DFT results

LAK predicts that a neutral In monovacancy (site 2 of 2) in ordered In0.4Al0.6As [Cm] (supercell size: 30 atoms, reference: pure elements) (remark: doubtful: it includes the strain energy of another functional's geometry) has an E_f of 3.5 eV.

MACE-MPA-0+D3(BJ) (machine-learned potential) gives a neutral O monovacancy (next to 1 As and 1 Si) in As2Si3O9 [P6_3/m] (supercell size: 28 atoms, reference: pure elements) an E_f of 4.7 eV.

PBE predicts that a neutral Cl vacancy in Ag2ClBr [R-3m] (under -1.5% of biaxial strain in the (0001) plane ({111} on the underlying cubic axes), 28-atom cell, from the pure elements) has an E_f of 2.7 eV.

PBE predicts that neutral interstitial O in L12 Ni3Pd (32-atom host supercell, Pd-rich regime) has an E_f of -0.3 eV.

PBEsol gives a neutral S monovacancy in Al2CS [R-3m] (supercell size: 28 atoms, reference: pure elements) an E_f of 2.3 eV.

SevenNet-0 (machine-learned potential) gives a neutral Si-on-Ge antisite in Mg8SiGe3 [Pm-3m] (24-atom cell, from the pure elements) an E_f of 0.5 eV.

rev-vdW-DF2 gives a neutral Ta vacancy in TaWC2 [Pmm2] (32-atom cell, from the pure elements) (remark: doubtful: it includes the strain energy of another functional's geometry) an E_f of 5.4 eV.

PBEsol predicts that a neutral Ge monovacancy in β-Ge3N4 [P6_3/m] (28-atom host supercell, Ge-rich regime) has an E_f of 9.4 eV.

PET-OMAD-S (machine-learned potential) predicts that a neutral As-on-In antisite defect (site 3 of 3) in ordered In0.75Al0.25As [R3m] (supercell size: 32 atoms, reference: pure elements) has an E_f of 1.5 eV.

LDA predicts that a neutral H interstitial in zinc-blende BeSe [F-43m] (54-atom cell, Be-rich) (remark: doubtful: it includes the strain energy of another functional's geometry) has an E_f of 2.3 eV.

vdW-DF-cx gives the neutral O self-interstitial in Hf2GeSiO8 [I-4] (supercell size: 24 atoms, reference: pure elements) (remark: doubtful: it includes the strain energy of another functional's geometry) an E_f of 1.6 eV.

r²SCAN predicts that a neutral Ge monovacancy (site 2 of 13) in Ge13Si [R3m] (42-atom host supercell, Ge-rich regime) (remark: doubtful) has an E_f of 2.8 eV.

PBE predicts that a neutral Mg monovacancy in MgB2Si2 [P2_1/c] (supercell size: 30 atoms, reference: pure elements) (remark: doubtful: it includes the strain energy of another functional's geometry) has an E_f of 2.0 eV.

PBEsol gives a neutral S vacancy (site 3 of 6) in Cd5HgS6 [Cm] (24-atom cell, from the pure elements) an E_f of 2.8 eV.

PET-OMAD-S (machine-learned potential) predicts that a neutral Nb monovacancy in NbWS4 [P-6m2] (supercell size: 24 atoms, reference: pure elements) (remark: doubtful: it includes the strain energy of another functional's geometry) has an E_f of 5.9 eV.

PBEsol gives a neutral Pt vacancy in L12 Fe3Pt [Pm-3m] (32-atom cell, Fe-rich) an E_f of 2.8 eV.

PBE gives a neutral Ga-on-Al antisite defect (site 2 of 3) in GaAl5As6 [C2/m] (supercell size: 36 atoms, reference: pure elements) an E_f of 0.6 eV.

MACE-MPA-0 (machine-learned potential) predicts that a neutral Si monovacancy in WSi2 [Immm] (Si-rich chemical potentials, 27 atoms per supercell, biaxial ε_∥ = -0.5% in (100)) has an E_f of 1.9 eV.

vdW-DF-C09 predicts that a neutral Li vacancy (site 1 of 2) in Li3FeF6 [P-31m] (30-atom cell, from the pure elements) has an E_f of 5.4 eV.

PET-OMat-S (machine-learned potential) gives a neutral N monovacancy in HfZrCN [P3m1] (supercell size: 36 atoms, reference: pure elements) an E_f of 2.7 eV.

PET-OMat-S (machine-learned potential) gives a neutral In monovacancy (site 1 of 2) in In2Ga3Al3N8 [Pm] (supercell size: 32 atoms, reference: pure elements) an E_f of 5.2 eV.

PBE gives a neutral Ta monovacancy in ordered Ta0.5Nb0.5N [Pmm2] (supercell size: 32 atoms, reference: pure elements) an E_f of 3.4 eV.

MACE-MPA-0 (machine-learned potential) predicts that a neutral O monovacancy in Ag5SnPbO6 [P312] (supercell size: 26 atoms, reference: pure elements) has an E_f of 1.9 eV.

PBEsol predicts that a neutral As-on-Ga antisite defect in In2GaAs3 [I-4m2] (supercell size: 30 atoms, reference: pure elements) has an E_f of 1.7 eV.